Computed values

We ran DFT (r2SCAN) on BaCa₃Au₄ (space group P4/mmm, #123) and found that its mean Bader basin volume (Ba) is 25.6 Å³, its mean Bader basin volume (Ca) is 14.4 Å³ and its mean Bader basin volume (Au) is 34.1 Å³.
We ran DFT (r2SCAN) on SrCaY₂ (space group P4mm, #99) and found that its states at the Fermi level per eV per atom of its element (Sr 4d) is 0.50, its states at the Fermi level per eV per atom of its element (Ca 3d) is 0.47 and its states at the Fermi level per eV per atom of its element (Y 4d) is 0.88.